- low-cristobalite SiO2 (101) facet terminated by single silanols at 4.9/nm², adsorbed product of the step O-Zr(NEtMe)3* + H2O → O-Zr(NEtMe)2(OH)* + HNEtMe (earlier: Zr(NEtMe)4 binds at O-H and loses NEtMe as HNEtMe), adsorption density 0.61 nm⁻²: r²SCAN on r²SCAN+rVV10 geometries (remark: the product may have lower forms) change in vacuum level on adsorption (after minus before) -0.34 eV